First-principles data

compound & symmetry & system & functional & remark & result \\
\hline
tetragonal Ba$_2$GeSb$_4$S$_{10}$ & P4$_2$/mbc, #135 & Sb-on-Ge antisite, at the chemical potential limit most favorable to the defect & r2SCAN+rVV10 with HSE06 band edges & - & formation energy with the Fermi level at midgap 0.72 eV \\
tetragonal Sr$_2$Pt$_3$ZnGe$_4$ (001) surface & P$\bar{4}$m2, #115 & outermost layer a half layer of Sr, subsurface Pt and, on the other side, outermost layer a half layer of Sr, subsurface Ge & r2SCAN meta-GGA & - & γ$_{avg}$ 1.12 J/m²; mean direction-averaged surface stress (tensile positive) -0.5 N/m \\
hexagonal CsV$_3$O$_6$(SeO$_3$)$_2$ (10$\bar{1}$0) surface & P6$_3$, #173 & outermost layer O, subsurface a half layer of O, a half layer of O and CsVSe & r2SCAN meta-GGA & - & surface energy per unit area 0.43 J/m² \\
trigonal ZnNiPdF$_6$ (10$\bar{1}$2) surface & P$\bar{3}$1c, #163 & outermost layer 2 F, subsurface 2 F and ZnNi & r2SCAN+U & - & E$_{SS}$ − E$_V$ (filled surface states) 0.39 eV; unoccupied surface-state position below the conduction band edge 0.81 eV; scalar surface stress ½ Tr f (positive if tensile) 1.3 N/m \\
defect chalcopyrite HgAl$_2$Se$_4$ & - & Si atom occupying an Al lattice site, Wyck. 2c, x/a = 0, y/b = 0.5, z/c = 0.25 & HSE06 hybrid DFT & - & ε(+/0) − E$_v$ 2.39 eV; E$_c$ − ε(+/0) 0.02 eV \\
cubic tin disulfide & Fd$\bar{3}$m, #227 & S vacancy & r2SCAN with HSE06 band edges & - & unpaired electron count at charge +2 0.00; unpaired electron count at charge +1 1; unpaired electron count at charge 0 0.00 \\
monoclinic Y$_2$Mn$_2$B$_2$C (100) surface & C2/m, #12 & outermost layer a half layer of Y, subsurface C & r2SCAN meta-GGA & - & work function φ 3.17 eV \\
triclinic W$_3$TeO$_{12}$ (100) surface & P1, #1 & outermost layer 2 O, subsurface O and WTe, from the bulk band edges & r2SCAN meta-GGA & - & valence band maximum below the vacuum level 9.58 eV \\
orthorhombic TlLaGeSe$_4$ & Pbca, #61 & La-on-Ge antisite & HSE06 hybrid DFT & further charges may be stable & ε(+/-) − E$_v$ 0.61 eV; E$_c$ − ε(+/-) 1.38 eV \\
hexagonal La$_3$MnGaS$_7$ (11$\bar{2}$0) surface & P6$_3$, #173 & outermost layer La, subsurface LaS$_2$, from the bulk band edges & HSE06 hybrid DFT & - & valence band maximum below the vacuum level 4.58 eV \\
scheelite-type strontium molybdate & - & Cl atom occupying an O lattice site & r2SCAN with HSE06 band edges & - & unpaired electron count at charge +1 0.00; unpaired electron count at charge 0 1 \\
tetragonal Mg$_2$Ir$_5$AlB$_2$ (110) surface & P4/mbm, #127 & outermost layer 2 Al, subsurface MgIr$_2$ and, on the other side, outermost layer MgIr$_2$, subsurface B & r2SCAN meta-GGA & - & γ$_{avg}$ 2.28 J/m²; mean direction-averaged surface stress (tensile positive) 2.1 N/m \\